[HISS] Ti6C2N in P42/mnm, (100) surface, 9.9 Å film: work function = 3.0 eV